{"compound": "tetragonal Sr3GeO5", "space_group": "P4/ncc", "method": "r²SCAN+rVV10", "net spin moment [Bohr magnetons per atom]": 0.00}
{"compound": "monoclinic KV2O5", "space_group": "C2/m", "method": "DFT-r2SCAN", "calculated density [g/cm^3]": 3.03, "crystal binding energy relative to isolated atoms [eV/atom]": 5.64}
{"compound": "NaAg3Ge4Si3S12", "space_group": "R3c", "method": "r²SCAN+rVV10", "volume per atom [Å³/atom]": 22.3}
{"compound": "monoclinic Ba2SnTe4", "space_group": "P2_1/m", "method": "r²SCAN+rVV10", "formation energy [eV/atom]": -1.28}
{"compound": "IrSi", "space_group": "P213", "method": "DFT-r2SCAN", "calculated bandgap [eV]": 0.00}
{"compound": "IrSb2", "space_group": "Pa-3", "system": "(100) surface", "method": "r²SCAN+rVV10", "work function Φ [eV]": 4.48}
{"compound": "BaCuP", "space_group": "P63/mmc", "method": "r²SCAN+rVV10", "rigidity modulus [GPa]": 42, "modulus of elasticity in tension [GPa]": 104}
{"compound": "U3V2O11(SeO4)3", "space_group": "C2", "method": "r²SCAN+D4", "calculated bandgap [eV]": 2.26}
{"compound": "ZrBr2", "space_group": "P-1", "method": "DFT-HSE06", "calculated min. direct gap [eV]": 1.12}
{"compound": "tetragonal Hf3Os2Pd2", "space_group": "I4/mmm", "system": "(001) surface", "method": "DFT-r2SCAN", "r2SCAN molecular adsorption energy of H2O [eV]": -0.44}
{"compound": "orthorhombic TlAl7Cr7GeSb8O48", "space_group": "Cmm2", "method": "r²SCAN+U", "formation energy [eV/atom]": -2.17}
{"compound": "cubic Ni6OsZn", "space_group": "Fm-3m", "method": "DFT-r2SCAN", "B0 [GPa]": 216}
{"compound": "orthorhombic Mg3VS4", "space_group": "Cmmm", "method": "DFT-r2SCAN", "rigidity modulus [GPa]": 59, "modulus of elasticity in tension [GPa]": 142}
{"compound": "monoclinic MoSb11As12Te36", "space_group": "Pm", "method": "r²SCAN+rVV10", "volume per atom [Å³/atom]": 31.2}
{"compound": "rhombohedral KPt2Te3", "space_group": "R-3m", "method": "r²SCAN+rVV10", "calculated density [g/cm^3]": 7.67, "decomposition energy ΔEd (compound minus competing phases) [meV/atom]": -13, "crystal binding energy relative to isolated atoms [eV/atom]": 4.09}
{"compound": "tetragonal Pb16PdZr3Ti12O48", "space_group": "P4mm", "method": "HSEsol", "formation energy [eV/atom]": -2.35}
{"compound": "triclinic BaPbAl4O2(BO3)4", "space_group": "P-1", "method": "DFT-r2SCAN", "calculated density [g/cm^3]": 3.93, "decomposition energy ΔEd (compound minus competing phases) [meV/atom]": 77, "crystal binding energy relative to isolated atoms [eV/atom]": 6.31}
{"compound": "orthorhombic V15AlB16", "space_group": "Pmm2", "method": "DFT-r2SCAN", "volume per atom [Å³/atom]": 9.0}
{"compound": "Y2MgZrO6", "space_group": "P21/c", "method": "DFT-HSE06", "calculated bandgap [eV]": 6.24}
{"compound": "Rb13K4CuC18O18N18", "space_group": "P1", "method": "DFT-r2SCAN", "STH level depth [eV]": 3.38, "self-trapping energy for holes [eV]": 1.95}
{"compound": "cubic K2Mo3Te4", "space_group": "Pm-3m", "system": "(211) surface", "method": "DFT-r2SCAN", "specific surface energy [J/m^2]": 0.20}
{"compound": "monoclinic BaHf(PO4)2", "space_group": "C2/m", "method": "DFT-r2SCAN", "volume per atom [Å³/atom]": 14.9}
{"compound": "monoclinic SbS2", "space_group": "C2/m", "method": "r²SCAN+D4", "formation energy [eV/atom]": -0.25}
{"compound": "monoclinic Sn(SO4)2", "space_group": "P2_1/c", "method": "DFT-HSE06", "calculated bandgap [eV]": 4.40}